Calculated properties

Compound	Space group	Case	Functional	Remark	Isotropic ¹¹B hyperfine coupling a [MHz]	Axial ¹¹B hyperfine coupling b (A∥ = a + 2b) [MHz]
BN	F-43m	Si on B's site next to a vacancy of B, charge 0, spin 1, about Cs symmetry, nucleus: B with 4 N at 1.53 to 1.58 Å, 1.53 Å from the atom with the most spin, mean of 2 alike	r2SCAN on HSE06 geometries	in a test radical the isotropic part was over 25% off the all-electron value	-11.4	1.48